Calculated properties

- InGaAl₄Sb₆ [Pm], neutral gallium-on-antimony antisite (site 4 of 6), 48-atom cell, from the pure elements: DFT-HSE06 (remark: doubtful: it includes the strain energy of another functional's geometry) formation energy E_f 2.42 eV